{"compound": "hafnium boride HfB2", "space_group": "#191", "system": "Nb_i migration", "method": "r2SCAN", "Bader charge of Nb (at the transition state) [e]": 0.40, "magnetic moment of Nb (at the transition state) [μB]": 0, "relaxation volume (at the transition state) [Å³]": 29.0, "shortest Nb-B distance (at the transition state) [Å]": 1.99, "shortest Nb-Hf distance (at the transition state) [Å]": 2.07}
{"compound": "•C≡Si3 center with S added close to the SiO2/4H-SiC{0001} interface", "system": "depth 0.9 Å in the 4H-SiC, SiO2 on C-face (000-1), interface 2", "method": "HSE06", "remark": "one site in one model; the site was built around H, so may be tight; a lower structure may be missing; its depth differs with its charge; not checked against measurements", "passivation reaction energy (negative if exothermic) exchanging atoms with orthorhombic S8 (Fermi level at mid-gap of 4H-SiC) [eV]": 0.43, "passivation reaction energy (negative if exothermic) from H2S, releasing H2 (Fermi level at mid-gap of 4H-SiC) [eV]": 0.86}
{"compound": "hydroxylated α-Al2O3(0001) surface with 15.3 bridging OH groups per nm²", "system": "C atom (in a molecule with no bond to the surface; bonded to 2 H, O and C) of intact adsorbed SiMe3(OEt), surface coverage 0.73 nm⁻²", "method": "PBEsol ΔSCF on r2SCAN+rVV10 geometries", "remark": "not checked against measurements", "core-level C 1s binding-energy shift (relative to C bonded to 2 H, O and C in gaseous SiMe3(OEt)) [eV]": -0.82}
{"compound": "clean RuAl(110)", "system": "ordered monolayer of the thiol C6H6S (R-SH → RS* + ½ H2, R = phenyl), 3.99 molecules/nm², 2 per cell", "method": "r2SCAN+rVV10 on rev-vdW-DF2 geometries", "remark": "not checked against measurements; r2SCAN+rVV10's magnetism here may be an artefact; a ring has leant over, and binds through its carbons", "reaction energy per molecule (from the uncoated surface and the gas, negative if favourable) [eV]": -2.74}